{"formula": "InGaZnO4 (amorphous, low density, 4.75 g/cm³)", "case": "O atom (bonded to 1 Ga and 2 Zn; 2.88 Å from the defect) at interstitial H (charge -1; as a hydroxyl; nearest metals Ga at 2.4 Å, Ga at 2.5 Å, Zn at 2.5 Å, Zn at 3.2 Å and In at 3.4 Å)", "xc": "r²SCAN", "remark": "not checked against measurements; a learned potential made the glass; metals trap two of the electrons, and in HSE06 such forms are almost never as stable as charge +1; includes a lasting rearrangement of the glass; without the cell's charged background, about 0.2 eV higher per unit of positive charge; with the core hole its sign may differ", "O 1s binding energy shift without final-state effects, relative to the O average in the defect-free film [eV]": -0.04, "O 1s BE shift (initial state only, same atom, defective minus pristine) [eV]": 0.11}
{"formula": "a-InGaZnO (In:Ga:Zn = 2:1:1)", "case": "O atom (bonded to 2 In and 1 Ga; 2.41 Å from the defect) at interstitial H (charge -1; as H on metal; nearest metals Ga at 1.5 Å, In at 2.3 Å, In at 2.9 Å, In at 3.1 Å and In at 3.3 Å)", "xc": "r²SCAN", "remark": "not checked against measurements; a learned potential made the glass; usually not the lowest form at this charge; includes a lasting rearrangement of the glass; without the cell's charged background, about 0.2 eV higher per unit of positive charge; with the core hole its sign may differ", "O 1s binding energy shift without final-state effects, relative to the O average in the defect-free film [eV]": 0.16, "O 1s BE shift (initial state only, same atom, defective minus pristine) [eV]": 0.27}